Calculated properties

With DFT-PBEsol, we obtain for a (11-20)-oriented surface of ferroelectric lithium tantalate (10.3 Å film) an E_vac − E_VBM of 6.8 eV.
Calculations on a (010)-oriented surface of Si2Sn [Imm2, orthorhombic] (18.6 Å film, hydrogen-capped) with DFT-PBEsol yield an E_vac − E_VBM of 4.4 eV.
In the lab, ZnS (phase not stated) shows an ionisation energy of 7.5 eV (photothreshold). With DFT-PBE, we obtain for a (11-20)-oriented surface of wurtzite zinc sulphide (3.8 Å film) an E_vac − E_VBM of 6.3 eV.
With DFT-PBEsol, we obtain for the (11-20) surface of Cd2SeTe [P3m1] (4.5 Å film) an E_vac − E_VBM of 5.8 eV.
Calculations on a (11-20)-oriented surface of ordered In0.5Ga0.5Te [R-3m, rhombohedral] (4.2 Å film) with r2SCAN+SOC yield an E_vac − E_VBM of 5.3 eV.
With TPSS, we obtain for a 2D sheet of ordered W0.5Mo0.5SSe [Cm, monoclinic] (2 layers) (remark: doubtful) an E_vac − E_VBM of 5.2 eV.
With HSE06@PBE, we obtain for a 2D sheet of ordered Sn0.5Ge0.5Se0.25Te0.75 [Pm, monoclinic] (1 layer) (remark: doubtful: the step to a band edge, which was taken from another method's bands, may not hold here) an E_vac − E_VBM of 4.0 eV.
Calculations on a (10-10)-oriented surface of 2H-silicon carbide [P6_3mc, hexagonal] (13.3 Å film, hydrogen-capped) with HSE06@PBE yield an E_vac − E_VBM of 5.5 eV.
With PBE+D3(BJ), we obtain for a 2D sheet of SSeSi [P3m1, trigonal] (1 layer) (remark: doubtful) an E_vac − E_VBM of 5.6 eV.
Calculations on a 2D sheet of ordered Hf0.75Zr0.25Se2 [P2/m, monoclinic] (2 layers) with DFT-HSE06 yield an E_vac − E_VBM of 5.9 eV.
Calculations on a (100)-oriented surface of Pb3S2Se [Imm2, orthorhombic] (4.3 Å film) with DFT-PBE yield an E_vac − E_VBM of 5.0 eV.
Calculations on a (11-20)-oriented surface of AlAs3GaIn [P3m1, trigonal] (8.2 Å film) with HSE06@PBE yield an E_vac − E_VBM of 5.5 eV.